Simulation summary

## trigonal AlNbMo4 [P-3m1, #164]
rev-vdW-DF2 results
density of states within about 0.2 eV of the Fermi level: 0.827 states/eV per atom

## LaZn2Al2 [P4/mmm], on the lattice of SrZn2Al2
PBEsol results
density of states within about 0.2 eV of the Fermi level: 0.289 states/eV per atom
Drude plasma energy (mean over directions): 4.297 eV
Drude plasma energy (in the basal plane): 4.519 eV
Drude plasma energy (along c): 3.812 eV
resistivity times mean free path, ρλ (mean over directions): 19.44 10⁻¹⁶ Ω m²
resistivity times mean free path, ρλ (in the basal plane): 17.57 10⁻¹⁶ Ω m²

## orthorhombic Sc2Ni2Ge [Immm, #71], +2% equibiaxial strain in (010)
r²SCAN+rVV10 results
density of states within about 0.2 eV of the Fermi level: 0.656 states/eV per atom
energy relative to the unstrained cell: 8.675 meV/atom
mean in-plane stress, positive in tension: 4.389 GPa

## LaCuC2 [Amm2]
BEEF-vdW results
density of states within about 0.2 eV of the Fermi level: 0.308 states/eV per atom
mean Fermi velocity: 3.893 10⁵ m/s
Drude plasma energy (mean over directions): 3.284 eV
resistivity times mean free path, ρλ (mean over directions): 21.95 10⁻¹⁶ Ω m²